We ran PBEsol on Pd3Co (#194) and found that its density ρ is 11.43 g/cm^3, its average nearest-neighbor distance is 2.650 Å, its unit-cell edge length a is 5.382 Å, its length of lattice vector c is 4.382 Å, its average bond length from Co to its 12 closest atoms is 2.681 Å and its average bond length from Pd to its 12 closest atoms is 2.691 Å.